Simulation summary

Pt2Te3(0001) on top of ZrSiO4(100)
functional: r2SCAN+rVV10
shortest distance across: 3.14 Å
interface dipole: -0.07 eV

TmMg(110) on top of BaNb2O6(010)
functional: r2SCAN+rVV10
shortest distance across: 2.12 Å
interface dipole: 0.03 eV

Tl dissolved in Al at 450 K
functional: r2SCAN meta-GGA
free energy of segregation to grain boundaries: -0.780 eV
segregation energy at the deepest site: -1.064 eV
volume added per dissolved atom: 13.049 Å³

P4132 Mo3Al2C(110) on Fd-3m Gd2Ti2O7(110)
functional: r2SCAN+rVV10 with HSE06 band edges
remark: this method failed a lab check: a barrier's change between two metals on one substrate; 4f levels left out
electron barrier: 0.62 eV
hole barrier: 3.87 eV

cubic LaAlO3(110) on top of CaMnO3(001)
functional: r2SCAN+rVV10
work of separation: 3.57 J/m²
shortest distance across: 1.88 Å
interface dipole: 0.35 eV

CuInTe2(110)/cubic CdSe(110) interface
functional: HSE06 hybrid DFT
remark: this method missed its lab check
conduction offset (film less substrate): 0.62 eV

P3121 GeO2(10-11) on Pn-3m Ag2O(100)
functional: r2SCAN+rVV10
shortest distance across: 1.72 Å
interface dipole: 1.28 eV

MgO(100) on top of BaB2O4(11-20)
functional: r2SCAN+rVV10
work of separation: 0.68 J/m²
shortest distance across: 1.97 Å
interface dipole: 0.82 eV

interface between TiRe and O-terminated diamond(111)
functional: r2SCAN meta-GGA
interface energy: -6.07 J/m²

hexagonal NbN(10-10) on top of In4Sn3O12(001)
functional: r2SCAN+rVV10
remark: this method failed a lab check: work of separation
work of separation: 1.11 J/m²

interface between Gd and InAlP2(001)
functional: r2SCAN with HSE06 band edges
remark: this method failed a lab check: a barrier's change between two contacts on one III–V crystal; this method failed a lab check: a barrier's change between two nitrides or other such compounds on Si or Ge; 4f levels left out
electron barrier: 0.93 eV
hole barrier: 1.30 eV

La(111)/Ti2N(110) (anti-rutile type)
functional: r2SCAN+rVV10
work of separation: 2.53 J/m²
work of adhesion (at most twice the metal's surface energy): 1.70 J/m²
contact angle: 0 degrees
spacing: 2.03 Å

TiAl(101) on top of SrPd2(111)
functional: r2SCAN+rVV10
work of separation: 2.37 J/m²
shortest distance across: 2.56 Å
contact potential: 1.53 eV

interface between Pt2Ga3 and Si(111)
functional: r2SCAN meta-GGA
interface energy: 0.60 J/m²

monoclinic Al2O3(100) on top of Bi2OS2(001)
functional: r2SCAN+rVV10
work of separation: 0.46 J/m²
shortest distance across: 2.84 Å
interface dipole: 0.16 eV

In0.5Ga0.5As0.1875P0.8125/Al0.1875Ga0.8125As0.875P0.125 on GaAs(001)
functional: HSE06 with spin–orbit coupling
electron barrier from the first layer into the second: 0.127 eV
hole barrier from the first layer into the second: -0.186 eV
calculated first layer's gap: 1.694 eV
calculated second layer's gap: 1.635 eV

amorphous Si0.6Al0.4O1.8 on Si
functional: dielectric-dependent PBE0
remark: a learned potential made the glass; this method failed its lab check
calculated insulator gap: 8.709 eV

interface between ScNi and c-BN(001)
functional: r2SCAN meta-GGA
interface energy: 2.51 J/m²

YAs on CdZnTe2(001)
functional: r2SCAN meta-GGA
interface energy: 0.23 J/m²

P-4m2 InGaSb2(112) [zincblende (110)] on I-42d CdSnAs2(110), fit 2
functional: HSE06 hybrid DFT
remark: not checked against measurements
valence offset (film less substrate): 0.64 eV
conduction offset (film less substrate): 0.56 eV

CaSe(100) on top of WS2(0001)
functional: r2SCAN+rVV10
work of separation: 0.32 J/m²
shortest distance across: 3.34 Å
interface dipole: -0.09 eV

crystalline Mo3TiC4 on amorphous Al2O3 with 4.5 O/nm² between them
functional: r2SCAN with HSE06 band edges
remark: a learned potential made the glass; doubtful
hole barrier: 3.899 eV

WSi2(001) on top of NiB(010)
functional: r2SCAN+rVV10
work of separation: 2.79 J/m²
shortest distance across: 2.18 Å
contact potential: -0.58 eV

P6/mmm YGa2(10-11) on F-43m InSb(110)
functional: r2SCAN+rVV10
shortest distance across: 2.67 Å
interface dipole: 0.04 eV